Q: What does DFT (r2SCAN) give for an O atom (bonded to 3 In and 1 Zn; 3.95 Å from the defect) at interstitial H (charge -1; as a hydroxyl; nearest metals Ga at 2.5 Å, In at 2.7 Å, In at 2.9 Å, In at 2.9 Å and Zn at 3.0 Å) in a-InGaZnO$_4$ (remark: not checked against measurements; a learned potential made the glass; it may ionize in a larger cell; metals trap two of the electrons, and in HSE06 such forms are almost never as stable as charge +1; includes a lasting rearrangement of the glass; without the cell's charged background, about 0.2 eV higher per unit of positive charge; with the core hole its sign may differ)?
A: The initial-state oxygen 1s core-electron binding energy minus its mean value in the film without defects is 0.36 eV and the initial-state O 1s core-level binding energy shift relative to the same atom in the defect-free structure is 0.08 eV.

Task: estimate the DFT (r2SCAN) result for an O atom (bonded to 1 In, 1 Ga and 1 Zn; 3.84 Å from the defect) at an O vacancy (charge 0; the missing O was bonded to 1 Ga and 2 Zn; nearest metals Ga at 1.5 Å, Zn at 1.7 Å, Zn at 1.7 Å, Zn at 3.4 Å and Zn at 3.4 Å) in amorphous InGaZnO_x (In/Ga/Zn molar ratio 1/1/4) (remark: not checked against measurements; a learned potential made the glass; with the core hole its sign may differ).
Answer: initial-state oxygen 1s core-electron binding energy minus its mean value in the film without defects -0.25 eV and initial-state O 1s core-level binding energy shift relative to the same atom in the defect-free structure -0.04 eV

Q: What does DFT (r2SCAN) give for an O atom (bonded to 2 In and 1 Ga; 2.65 Å from the defect) at interstitial H (charge -1; as H on metal; nearest metals In at 1.8 Å, In at 2.7 Å, In at 2.7 Å, In at 3.1 Å and In at 3.1 Å) in amorphous In-Ga-Zn oxide (In:Ga:Zn = 10:1:1) (remark: not checked against measurements; a learned potential made the glass; usually not the lowest form at this charge; without the cell's charged background, about 0.2 eV higher per unit of positive charge; with the core hole its sign may differ)?
A: The initial-state oxygen 1s core-electron binding energy minus its mean value in the film without defects is -0.83 eV and the initial-state O 1s core-level binding energy shift relative to the same atom in the defect-free structure is -0.54 eV.

Task: estimate the DFT (r2SCAN) result for an O atom (bonded to 2 In and 1 Ga; 3.02 Å from the defect) at an O vacancy holding one H (charge +1; as H on metal; the missing O was bonded to 4 In; nearest metals In at 2.0 Å, In at 2.3 Å, In at 2.4 Å, In at 2.4 Å and In at 3.4 Å) in amorphous InGaZnO_x (In/Ga/Zn molar ratio 3/1/2) (remark: not checked against measurements; a learned potential made the glass; the structure isn't a minimum in HSE06; includes a lasting rearrangement of the glass; without the cell's charged background, about 0.2 eV higher per unit of positive charge; with the core hole its sign may differ).
Answer: initial-state oxygen 1s core-electron binding energy minus its mean value in the film without defects -0.13 eV and initial-state O 1s core-level binding energy shift relative to the same atom in the defect-free structure 0.23 eV

Q: What does DFT (r2SCAN) give for an O atom (bonded to 2 In and 1 Ga; 3.44 Å from the defect) (the higher in shift of 2 such) at an O vacancy (charge 0; the missing O was bonded to 1 In and 2 Ga; nearest metals Ga at 2.0 Å, In at 2.0 Å, Ga at 2.7 Å, Ga at 3.2 Å and In at 3.5 Å) in amorphous In-Ga oxide (In:Ga = 3:1) (remark: not checked against measurements; a learned potential made the glass; with the core hole its sign may differ)?
A: The initial-state oxygen 1s core-electron binding energy minus its mean value in the film without defects is -0.23 eV and the initial-state O 1s core-level binding energy shift relative to the same atom in the defect-free structure is 0.03 eV.

Q: What does DFT (r2SCAN) give for an O atom (bonded to 1 Ga and 3 Zn; 3.24 Å from the defect) at an O vacancy (charge +2; the missing O was bonded to 1 Ga and 2 Zn; nearest metals Zn at 2.4 Å, Zn at 2.6 Å, Ga at 2.8 Å, Ga at 3.4 Å and Ga at 3.4 Å) in amorphous InGaZnO_x (In/Ga/Zn molar ratio 1/3/2) (remark: not checked against measurements; a learned potential made the glass; without the cell's charged background, about 0.2 eV higher per unit of positive charge; with the core hole its sign may differ)?
A: The initial-state oxygen 1s core-electron binding energy minus its mean value in the film without defects is 0.52 eV and the initial-state O 1s core-level binding energy shift relative to the same atom in the defect-free structure is -0.03 eV.